Calculated properties

At the DFT (PBEsol) level, Zr₄PdAu (P4/mmm) shows a C33 of 152.8 GPa, a C44 of 72.45 GPa, a Poisson's ratio from the Hill-averaged bulk and shear moduli of 0.336, a polycrystalline longitudinal sound velocity of 4.635 km s⁻¹, a polycrystalline transverse sound velocity of 2.304 km s⁻¹ and an elastic Debye temperature θ_D of 283.8 K.
At the DFT (PBEsol) level, VSnO2 (R-3m) shows a C33 of 263.0 GPa, a C44 of 23.86 GPa and a largest local spin magnetic moment μ_spin of 1.529 μ_B.
At the DFT (PBEsol) level, Sc₃Pt₂Ag₃ (P6̄2m) shows a C33 of 126.8 GPa, a C44 of 49.84 GPa, a Poisson's ratio from the Hill-averaged bulk and shear moduli of 0.327, a polycrystalline longitudinal sound velocity of 4.184 km s⁻¹, a polycrystalline transverse sound velocity of 2.121 km s⁻¹ and an elastic Debye temperature θ_D of 268.6 K.
According to HSE06 hybrid DFT, Ca₂PtAl₃ (R3̄m) has a C33 of 166.2 GPa, a C44 of 54.73 GPa and a Poisson's ratio from the Hill-averaged bulk and shear moduli of 0.218.
According to DFT (PBEsol), Ti₅Si₃O (P6₃/mcm) has a C33 of 312.5 GPa, a C44 of 128.4 GPa and a Poisson's ratio from the Hill-averaged bulk and shear moduli of 0.210.
According to DFT-LDA, BaCa₃Sb₂O (I4mm) has a C33 of 54.33 GPa, a C44 of 22.11 GPa, a highest Gamma-point phonon wavenumber of the calculated cell of 323.6 1/cm, a Poisson's ratio from the Hill-averaged bulk and shear moduli of 0.246, a polycrystalline longitudinal sound velocity of 4.257 km s⁻¹ and a polycrystalline transverse sound velocity of 2.472 km s⁻¹.
According to DFT (PBEsol), SrThCl₆ (R3̄) has a C33 of 18.76 GPa, a C44 of 9.68 GPa, a Poisson's ratio from the Hill-averaged bulk and shear moduli of 0.246, a polycrystalline longitudinal sound velocity of 2.222 km s⁻¹, a polycrystalline transverse sound velocity of 1.290 km s⁻¹ and an elastic Debye temperature θ_D of 134.4 K.
At the DFT (PBEsol) level, LaNiRuGe₂ (I4̄m2) shows a C33 of 157.7 GPa, a C44 of 82.38 GPa, a Poisson's ratio from the Hill-averaged bulk and shear moduli of 0.275, a polycrystalline longitudinal sound velocity of 5.051 km s⁻¹, a polycrystalline transverse sound velocity of 2.816 km s⁻¹ and an elastic Debye temperature θ_D of 358.8 K.
According to HSE12, Ca₄GaP (P4/mmm) has a C33 of 83.16 GPa, a C44 of 16.12 GPa and a Poisson's ratio from the Hill-averaged bulk and shear moduli of 0.232.
According to DFT (PBEsol), FeCoHfSi₂ (I4̄m2) has a C33 of 352.1 GPa, a C44 of 114.0 GPa, a Poisson's ratio from the Hill-averaged bulk and shear moduli of 0.270, a polycrystalline longitudinal sound velocity of 6.321 km s⁻¹, a polycrystalline transverse sound velocity of 3.547 km s⁻¹ and an elastic Debye temperature θ_D of 498.4 K.
At the DFT (PBEsol) level, Ti₃Co₂Ga₃ (P6̄2m) shows a C33 of 215.5 GPa, a C44 of 95.56 GPa, a Poisson's ratio from the Hill-averaged bulk and shear moduli of 0.277, a polycrystalline longitudinal sound velocity of 6.081 km s⁻¹, a polycrystalline transverse sound velocity of 3.378 km s⁻¹ and an elastic Debye temperature θ_D of 465.5 K.
At the DFT (PBEsol) level, RhPt3Zn4 (P4/mmm) shows a C33 of 238.1 GPa, a C44 of 104.3 GPa and a Poisson's ratio from the Hill-averaged bulk and shear moduli of 0.371.
At the DFT (PBEsol) level, Ba₆IrPt (R3̄) shows a C33 of 35.04 GPa, a C44 of 10.17 GPa, a Poisson's ratio from the Hill-averaged bulk and shear moduli of 0.258, a polycrystalline longitudinal sound velocity of 2.288 km s⁻¹, a polycrystalline transverse sound velocity of 1.308 km s⁻¹ and an elastic Debye temperature θ_D of 121.3 K.
According to SG4, Zn2SeTe (I-42d) has a C33 of 78.31 GPa, a C44 of 34.46 GPa, a Poisson's ratio from the Hill-averaged bulk and shear moduli of 0.309, a polycrystalline longitudinal sound velocity of 4.025 km s⁻¹, a polycrystalline transverse sound velocity of 2.118 km s⁻¹ and an elastic Debye temperature θ_D of 241.1 K.
According to DFT (PBEsol), La₂Au₂Al (P4/mbm) has a C33 of 111.0 GPa, a C44 of 35.87 GPa, a Poisson's ratio from the Hill-averaged bulk and shear moduli of 0.370, a polycrystalline longitudinal sound velocity of 3.376 km s⁻¹, a polycrystalline transverse sound velocity of 1.533 km s⁻¹ and an elastic Debye temperature θ_D of 176.4 K.
At the DFT (PBEsol) level, LiAgSO₄ (I4̄) shows a C33 of 58.50 GPa, a C44 of 13.45 GPa, a Poisson's ratio from the Hill-averaged bulk and shear moduli of 0.391, a polycrystalline longitudinal sound velocity of 4.218 km s⁻¹, a polycrystalline transverse sound velocity of 1.787 km s⁻¹ and an elastic Debye temperature θ_D of 250.9 K.